* Hg2WO4 (I4/mmm, #139): PBEsol density of states within about 0.2 eV of the Fermi level 0.350 states/eV per atom
* PtPd2CoSi4 (Pm, #6): MS2 density of states within about 0.2 eV of the Fermi level 0.232 states/eV per atom
* L10 NiFe (P4/mmm): PBEsol density of states within about 0.2 eV of the Fermi level 0.631 states/eV per atom, mean Fermi velocity 4.768 10⁵ m/s, spin polarisation near the Fermi level -49.94 %, largest spin moment on one atom 2.677 μB [measured: Fe0.5Ni0.5 (alloy, Fm-3m): ordered moment 2.54 μB (single crystal, for Fe, 300 K, disordered, neutron scattering)]
* WHfSe2Te2 (P-6m2, #187), +2% uniaxial strain along [11-20]: r²SCAN+rVV10 density of states within about 0.2 eV of the Fermi level 0.262 states/eV per atom
* MnZnO2 (P3m1), +3% biaxial strain in the (0001) plane: PBE density of states within about 0.2 eV of the Fermi level 0.102 states/eV per atom, spin polarisation near the Fermi level 78.00 %, largest spin moment on one atom 4.517 μB
* hexagonal BaVS3 (P63/mmc): PBE density of states within about 0.2 eV of the Fermi level 0.660 states/eV per atom, spin polarisation near the Fermi level 81.69 %, largest spin moment on one atom 0.777 μB
* Ta3W2C5 (R-3m, #166), at 2 GPa: PBEsol (remark: doubtful) density of states within about 0.2 eV of the Fermi level 0.324 states/eV per atom
* PtPd2NiSi4 (Pm, #6): PW91 density of states within about 0.2 eV of the Fermi level 0.280 states/eV per atom
* HfVSe4 (P-3m1, #164): PBE+D3(BJ) density of states within about 0.2 eV of the Fermi level 0.361 states/eV per atom, spin polarisation near the Fermi level 61.77 %, largest spin moment on one atom 1.225 μB
* A15 V3Ge: optB88-vdW density of states within about 0.2 eV of the Fermi level 1.458 states/eV per atom
* SnMoS3Se (P3m1): r²SCAN+rVV10 density of states within about 0.2 eV of the Fermi level 0.261 states/eV per atom
* ZrN (P63/mmc), -2% uniaxial strain along [1-100]: r2SCAN density of states within about 0.2 eV of the Fermi level 0.268 states/eV per atom, energy relative to the unstrained cell 7.029 meV/atom, uniaxial stress, positive in tension -9.140 GPa
* Ta2Ru3Co3 (Pmmm, #47), +2.25% shear strain between [010] and [100]: PBEsol density of states within about 0.2 eV of the Fermi level 1.106 states/eV per atom
* Li2MgIn (Fm-3m, #225): r2SCAN density of states within about 0.2 eV of the Fermi level 0.279 states/eV per atom, mean Fermi velocity 10.61 10⁵ m/s
* face-centered cubic Pd, at 2.5 GPa: r2SCAN density of states within about 0.2 eV of the Fermi level 2.043 states/eV per atom, mean Fermi velocity 2.967 10⁵ m/s, Drude plasma energy (mean over directions) 7.382 eV, resistivity times mean free path, ρλ (mean over directions) 4.424 10⁻¹⁶ Ω m² [measured: Pd (Fm-3m) at ambient pressure: plasma energy 5.5 eV]
* Ti4WC5 (R-3m, #166), +2% uniaxial strain along [0001]: rSCAN density of states within about 0.2 eV of the Fermi level 0.197 states/eV per atom
* Hf2VWMn4 (R-3m, #166), on the lattice of Ti2VWMn4: revPBE density of states within about 0.2 eV of the Fermi level 0.585 states/eV per atom
* AlTaS4 (Cmmm), +1% uniaxial strain along [100]: revPBE density of states within about 0.2 eV of the Fermi level 0.159 states/eV per atom
* TiMoN2 (P-3m1, #164): rev-vdW-DF2 (remark: doubtful) density of states within about 0.2 eV of the Fermi level 0.279 states/eV per atom
* ScNbS4 (I-4m2, #119), at 3 GPa: PBEsol (remark: doubtful) density of states within about 0.2 eV of the Fermi level 0.182 states/eV per atom
* HfZrSiGe (Pm, #6): WC density of states within about 0.2 eV of the Fermi level 0.310 states/eV per atom
* TiTaRu2 (Fm-3m, #225): PBE (remark: doubtful) density of states within about 0.2 eV of the Fermi level 0.855 states/eV per atom
* CoTe2 (P63/mmc): LDA density of states within about 0.2 eV of the Fermi level 0.710 states/eV per atom, energy relative to the Pnnm structure 161.7 meV/atom
* Heusler LiAg2In (Fm-3m, #225): PBEsol density of states within about 0.2 eV of the Fermi level 0.273 states/eV per atom, mean Fermi velocity 12.57 10⁵ m/s, Drude plasma energy (mean over directions) 8.219 eV, resistivity times mean free path, ρλ (mean over directions) 9.411 10⁻¹⁶ Ω m²
* MnFe3B4 (Pm, #6), +2% biaxial strain in the (001) plane, other dimensions held: LDA density of states within about 0.2 eV of the Fermi level 0.670 states/eV per atom, spin polarisation near the Fermi level -68.74 %, largest spin moment on one atom 1.605 μB
* IrPt2NiSi4 (Pm), at 8 GPa: PBEsol density of states within about 0.2 eV of the Fermi level 0.249 states/eV per atom
* BaTi3O6 (P4/mmm, #123), at 12 GPa: PBEsol (remark: doubtful: the run may have ended in a false, metastable or unconverged electronic or spin state) density of states within about 0.2 eV of the Fermi level 0.515 states/eV per atom, spin polarisation near the Fermi level 70.79 %
* NiZnInBi (P3m1, #156), +1.5% biaxial strain in the (0001) plane, other dimensions held: PBEsol density of states within about 0.2 eV of the Fermi level 0.407 states/eV per atom, mean Fermi velocity 7.957 10⁵ m/s, energy relative to the unstrained cell 4.576 meV/atom, mean in-plane stress, positive in tension 2.518 GPa
* Bh CoPt (P-6m2): r2SCAN density of states within about 0.2 eV of the Fermi level 0.862 states/eV per atom, mean Fermi velocity 4.215 10⁵ m/s, spin polarisation near the Fermi level -64.06 %, largest spin moment on one atom 2.082 μB [measured: CoPt (CuAuI type, P4/mmm): ordered moment 1.6 μB (for Co, atomically ordered)]
* AlRe3 (R-3m, #166): TPSS density of states within about 0.2 eV of the Fermi level 0.721 states/eV per atom, mean Fermi velocity 4.743 10⁵ m/s
* CoIrGeSi (Pmn21): PBEsol density of states within about 0.2 eV of the Fermi level 0.519 states/eV per atom
* TaNbSe8 (P422, #89), -2.25% biaxial strain in the (001) plane, other dimensions held: PBE density of states within about 0.2 eV of the Fermi level 0.260 states/eV per atom, energy relative to the unstrained cell 11.75 meV/atom, mean in-plane stress, positive in tension -3.444 GPa